Simulation summary

compound	symmetry	system	functional	remark	result	expt.
(101) face of alpha-cristobalite SiO$_2$ carrying 4.9 hydroxyls per square nanometre as single silanols	-	N atom (in C7H20HfN3; bonded to H, C and Hf; accepting an H bond from O) of the adsorbed product of the step O-Hf(NEtMe)3* + MeNH2 → O-Hf(NHMe)(NEtMe)2* + HNEtMe (earlier: Hf(NEtMe)4 binds at O-H and loses NEtMe as HNEtMe), adsorption density 0.61 nm⁻²	PBEsol ΔSCF on r2SCAN+rVV10 geometries	its lab check passed, but had no case like this; the product may have lower forms	N 1s binding energy (referenced to the vacuum level of the adsorbate-free surface, calibrated to one measured line) 403.41 eV	-
Si$_{0.5}$Ge$_{0.5}$(100)-(2×1) surface, each dimer atom capped by one H	-	etch step (*Ge)2Ge(OH)2 + H2O(g) + H2O(g) → (*Ge)Ge(OH)3 + *GeH + H2O(g) (H2O breaking the Ge-Ge back bond, with a second H2O as the proton's relay; once the site has reacted with 1 H2O), 1.22 nm² surface cell	r2SCAN+rVV10	one random arrangement of the alloy	interatomic Ge-O distance in the activated complex (bond made by the reaction) 1.84 Å; interatomic O-H distance in the activated complex (bond made by the reaction) 1.04 Å; interatomic Ge-H distance in the activated complex (bond made by the reaction) 1.83 Å; r‡(O-H), shorter of two cleaved bonds 1.22 Å; O-H distance at the transition state, a bond that the reaction breaks, longer of two 1.46 Å; Ge-Ge distance at the transition state, a bond that the reaction breaks 3.77 Å	-
wurtzite GaN with Sr on 25% of the cation sites and Sn on 25% of the cation sites	-	stress-free, one quasi-random Ga24Sr12Sn12N48 cell	DFT-PBEsol	not checked against measurements	unit-cell edge length a 3.467 Å; lattice parameter c 5.510 Å	-
tungsten carbide	P$\bar{6}$m2	H bound to the W vacancy, H adjacent to 1 C	DFT-r2SCAN	-	H Bader charge 0.05 e; Bader atomic volume of hydrogen 3.3 Å^3	-
gas-phase reaction Fe(allyl)2 → Fe(allyl) + allyl	-	-	a collision-limit estimate on ωB97M-V//PBE0-D3(BJ)	not checked against measurements; unsure, as CCSD(T) disagrees; a ground state's spin is unsure	maximum possible log10 k∞ at 200 °C, k∞ in s⁻¹ -14.4; maximum possible log10 k∞ at 300 °C, k∞ in s⁻¹ -8.4; maximum possible log10 k∞ at 400 °C, k∞ in s⁻¹ -4.2	-
m-HfO$_2$(010) with TiN(001) top and bottom electrodes	-	Hf atom (bonded to 6 O at 1.98 to 2.40 Å and 1 N at 2.51 Å; 3.7 Å from the defect's centre; 2.7 Å into the monoclinic HfO2(010) from the electrode's outer plane) at Ti on Hf's site (3.3 Å into the monoclinic HfO2(010) from the electrode's outer plane) in a stack	PBEsol ΔSCF on r2SCAN geometries	atoms' shifts narrowly missed their lab check; one small model of the interface; the stack has a lower, rebuilt form; includes a wider rearrangement of the stack; without the defect, a final state screened by an electron from the metal, up to 1 eV under the poorly screened one; a final state screened by an electron from the metal, up to 1 eV under the poorly screened one; the frozen core made Hf's shifts 21% too large in test molecules	Hf 4f core-level shift (CLS) referenced to the same atom in the defect-free cell 0.49 eV; initial-state contribution to the Hf 4f core-level shift relative to the same atom without the defect 0.43 eV; Hf 4f chemical shift due to final-state effects, relative to the same atom in the defect-free system 0.06 eV	-
wurtzite AlN	P63mc	B on Al's site next to O on N's site, in its lowest form at each charge	DFT-r2SCAN	not checked against measurements	lowest eigenvalue of the elastic dipole tensor in charge state 0 (positive for lattice expansion) -13.0 eV; P$_2$ (q = 0), elastic dipole tensor eigenvalue with P$_1$ ≤ P$_2$ ≤ P$_3$ (positive for expansion) -11.0 eV; largest principal value of the elastic dipole tensor in charge state 0 (positive for lattice expansion) 2.4 eV	-
adsorbed TiI4 + adsorbed H → adsorbed TiI3 + adsorbed HI on Al-terminated Al3Ti(110)	-	-	optB88-vdW//rev-vdW-DF2	this method puts whole depositions too far uphill	reaction energy with each species adsorbed separately 1.36 eV	-
amorphous phase of In-Ga-Zn-O with 2:1:2 cation stoichiometry	-	O atom (bonded to 2 In, 1 Ga and 1 Zn; 2.58 Å from the defect) at an O vacancy holding two H (charge 0; as two H on metals; the missing O was bonded to 1 In, 1 Ga and 2 Zn; nearest metals Zn at 2.0 Å, Zn at 2.0 Å, Ga at 2.5 Å, In at 2.8 Å and Zn at 3.1 Å)	DFT-r2SCAN	such values missed their lab check; a learned potential made the glass; includes a lasting rearrangement of the glass	electric quadrupole coupling constant C_Q of the O-17 nucleus 2.77 MHz; quadrupolar asymmetry 0.88	-
bare monoclinic ZrO$_2$($\bar{1}$11) substrate	-	ordered monolayer of the thiol C10H5F17S (R-SH → RS* + H*, R = 1H,1H,2H,2H-perfluorodecyl, H* on a surface anion), grafting density 2.25 molecules/nm², 1 per simulation cell	BEEF-vdW on rev-vdW-DF2 geometries	not checked against measurements	ΔE$_{rxn}$ per molecule (vs uncoated surface + gas, negative if favourable) -1.70 eV	-
4H-silicon carbide	-	phosphorus-chlorine pair (P$_{\mathrm{C}}$–Cl$_{\mathrm{C}}$), 4H polytype, charge -1, C1 symmetry, local vibrational mode: the highest of 2, in a phonon gap	RPBE at r2SCAN's lattice	its lab check passed, but had no case like this	vibrational frequency in the harmonic approximation 651 cm⁻¹	-
Li and Nb co-doped wurtzite GaN (12.5% and 12.5% of cation sites, respectively)	-	unstressed single-domain crystal, disorder represented by a single Ga$_{36}$Li$_6$Nb$_6$N$_{48}$ quasirandom cell	DFT-HSE06	not checked against measurements; functionals disagree widely	e33 piezoelectric coefficient -0.54 C m⁻²	-
Al-doped SiGe (F-43m, 3.7×10²⁰ cm⁻³, 1.56% of Si sites substituted)	-	ordered alloy, periodically repeated neutral dopants, lattice constants fixed at the undoped r2SCAN values, no SOC	LAK on r2SCAN geometries	not checked against measurements	VBM shift upon doping, with host-core alignment 0.069 eV; Bloch character retained by the valence band edge 95 %; VBM weight on Al 1.6 %; CBM shift upon doping, with host-core alignment 0.027 eV; unfolded spectral weight of the conduction band minimum 99 %; Al contribution to the conduction band minimum 0.3 %	-
Ti(CH3CH(CH3)O)2 adsorbed on Si-terminated C49-TiSi2(021) (axes a < c < b)	-	-	rev-vdW-DF2	the surface itself rearranges	sum of net atomic Bader charges over the adsorbate 0.44 e; work function shift on adsorption at 1 adsorbate per 1.36 nm² -0.91 eV; wavenumber of the stiffest harmonic adsorbate mode 3020 cm⁻¹	-
a-Ga-Zn-O (cation ratio Ga:Zn = 1:2)	-	O atom (neighbours Ga at 1.86 Å (which has 3 O), Zn at 1.98 Å (4 O), Zn at 2.08 Å (4 O), Zn at 2.17 Å (4 O); 3.55 Å from the defect) at an O vacancy holding one H (charge 0; as H on metal; the missing O was bonded to 4 Zn; nearest metals Zn at 1.7 Å, Zn at 2.0 Å, Zn at 2.3 Å, Zn at 2.7 Å and Zn at 3.2 Å)	HSE06 on r2SCAN geometries	a learned potential made the glass; it may ionize in a larger cell; this form is never the stable one in HSE06	site-projected s spin magnetisation (PAW sphere) 0.006 electrons; spin-up minus spin-down p occupancy of the atom's PAW sphere 0.058 electrons	-
the gas-phase dissociative ionization e⁻ + Zr(MeCp) → Zr + MeCp⁺ + 2 e⁻	-	-	PBE0-D3(BJ)//ωB97X-D3(BJ)	not checked against measurements; a ground state's spin is unsure; an atom's spin-orbit lowering may be too small	0 K thermochemical threshold energy 12.25 eV	-
amorphous phase of In-Ga-Zn-O with 1:1:2 cation stoichiometry	-	O atom (bonded to 1 In and 2 Zn; 3.67 Å from the defect) at an O vacancy holding one H (charge +1; as H on metal; the missing O was bonded to 1 Ga and 2 Zn; nearest metals Ga at 1.8 Å, Zn at 2.0 Å, Zn at 2.5 Å, Zn at 3.5 Å and Zn at 3.7 Å)	HSE06 on r2SCAN geometries	such values missed their lab check; a learned potential made the glass	electric quadrupole coupling constant C_Q of the O-17 nucleus 2.66 MHz	-
tetragonal P42/nmc ZrO$_2$ with Sb substituting 18.8% of the cation sites and charge-compensating vacancies on 4.69% of the O sites	-	zero stress, one Zr$_{26}$Sb$_6$O$_{61}$ special quasirandom structure (SQS)	DFT-PBEsol	not checked against measurements; the tetragonal cell is distorted, and is tetragonal only on average	one third of the trace of the optical dielectric tensor 5.85	-
InGaZnO$_4$ (amorphous)	-	O atom (neighbours Zn at 1.94 Å (which has 4 O), Zn at 2.00 Å (5 O), Zn at 2.03 Å (5 O), In at 2.29 Å (6 O); 3.51 Å from the defect) at an O vacancy holding one H (charge -1; as H on metal; the missing O was bonded to 1 In, 1 Ga and 1 Zn; nearest metals Ga at 1.8 Å, Zn at 2.1 Å, In at 2.6 Å, Zn at 2.7 Å and Zn at 3.3 Å)	LAK on r2SCAN geometries	such values missed their lab check; a learned potential made the glass; it may ionize in a larger cell; metals trap two of the electrons, and in HSE06 such forms are almost never as stable as charge +1; includes a lasting rearrangement of the glass	electric quadrupole coupling constant C_Q of the O-17 nucleus 2.83 MHz; quadrupolar asymmetry 0.11	-
H/Si(110) surface, H-covered everywhere but the reaction site	-	reaction Ga(C2H5)3(g) → Ga(C2H5)2* + C2H5* (dissociative adsorption) at two bonded surface atoms (bare Si and bare Si), 1.25 nm² surface cell	HSE06-D3(BJ)//r2SCAN+rVV10	not checked against measurements	E$_{ads}$ of the unreacted molecule (negative = bound) -1.11 eV; overall reaction energy, from the separated reactants to the product -3.27 eV	-
gas-phase ion-pair formation e⁻ + ZrCl3(OEt) → ZrCl2(OEt)⁺ + Cl⁻ + e⁻	-	-	ωB97M-V//ωB97X-D3(BJ)	not checked against measurements	0 K thermochemical threshold energy 8.48 eV	-
single Cu adatom at a close-packed step on Cu(100) with Ru in every other edge site	-	-	transition-state theory on r2SCAN+rVV10 with PBEsol's prefactor	this method missed its lab check on barriers; the added element's arrangement is assumed	jump rate per path over the step edge to the lower terrace at 25 °C 0.34 s⁻¹; jump rate per path over the step edge to the lower terrace at 100 °C 140 s⁻¹; jump rate per path over the step edge to the lower terrace at 250 °C 140000 s⁻¹; jump rate per path over the step edge to the lower terrace at 400 °C 6.2e+06 s⁻¹	-
~7 Å melt-quenched RuO$_2$ barrier between hcp Ru(0001) contacts	-	3 small samples computed, value for the lowest in energy, bottom layer written first and top layer last, close-packed atomic rows parallel	LDA + Landauer transport	the same calculation in r2SCAN missed its lab check on sharp joins of pure metals; a learned potential made the glass; the film has reacted with the leads; its magnetic state is unsure	RA_↑ 4.70 fΩ m²; specific resistance, ↓ spin channel only 4.70 fΩ m²	-
amorphous phase of In-Ga-Zn-O with 2:1:1 cation stoichiometry	-	O atom (bonded to 2 In and 1 Ga at 1.82 to 2.13 Å), pristine, quenched model 3	r2SCAN with semicore states	such values missed their lab check; a learned potential made the glass	electric quadrupole coupling constant C_Q of the O-17 nucleus 6.17 MHz	-
gas-phase reaction Zn(NMe2)2 + H2S → Zn(NMe2)(SH) + HNMe2	-	-	CCSD(T)//PBE0-D3(BJ)	not checked against measurements; the reactants first form a complex; the barrier from the reactants' complex may be much higher	enthalpy of activation, ΔH‡, at T = 298 K for a single step, with separated reactants as the zero of enthalpy -13.6 kJ/mol	-
the reactant complex of the gas-phase ligand exchange BCl3 + Al(C2H5)3 → BCl2CH2CH3 + Al(C2H5)2Cl	-	singlet	ωB97X-D3(BJ)	-	boron–chlorine distance for the bond that the reaction cleaves 1.76 Å; Mayer bond order (MBO) of the B–Cl bond cleaved during the reaction 1.19; aluminum–carbon distance for the bond that the reaction cleaves 1.97 Å; Mayer bond order (MBO) of the Al–C bond cleaved during the reaction 1.02; r_B–C (bond formed during the reaction) 3.32 Å; Mayer bond index of the B-C bond that the reaction creates 0.00	-
aqueous [WO2F4]²⁻	-	octahedral, singlet	B3LYP-D4/C-PCM with no outer waters	-	shortest bond distance d(W–F) 1.947 Å; largest tungsten–fluorine bond distance 2.044 Å; d(W–O$_{oxo}$) 1.754 Å	-
baddeleyite-type hafnium oxide	-	hafnium-site rhodium, lowest-energy configuration for each charge state	DFT-HSE06	the spin is unsure; the supercell may bias an open shell's anisotropy; not checked against measurements	strain derivative of the defect formation energy, dE_f/dε, for biaxial tension in the (001) plane, q = +1, E$_F$ at the VBM 160 meV/%; first derivative of the defect formation energy with respect to tensile strain, [100] uniaxial stress, q = +1, Fermi level pinned at the top of the valence band 40 meV/%	-
amorphous-phase AlOF	-	reaction Al* + F* + HCl(g) → AlCl* + HF(g) at a top Al atom (originally bonded to 4 F and 2 O), on a reconstructed surface, cell area 1.39 nm²	ωB97M-V//r2SCAN+rVV10	not checked against measurements; one site of one small amorphous model	energy of reaction for ligand uptake 0.18 eV	-
Ru (10$\bar{1}$0), bare	-	reaction MoO2Cl2 → MoOCl2* + O*, 0.92 nm² supercell	r2SCAN+rVV10	this method missed its lab check on barriers; a higher saddle may lie on the way; r2SCAN+rVV10's magnetism here may be an artefact	activation energy from the adsorbed state 0.66 eV; transition-state level, with the zero of energy at the separated reactants -4.12 eV	-
molybdenum	Im$\bar{3}$m	(411) surface plane, vicinal to (211), no surface reconstruction	RPBE on rescaled PBEsol geometries	not checked against measurements	work function Φ 3.64 eV	Mo (bcc, Im-3m): work function 4.3 eV (approximate)
NH on HfN(100) with mixed Hf/N termination	-	surface cell area 1.03 nm²	rev-vdW-DF2	not checked against measurements; the surface itself rearranges; the program warned about an electronic state	average formation energy per adsorbate with respect to NH$_3$ and H$_2$ gases, 3.9 adsorbates/nm² -0.20 eV	-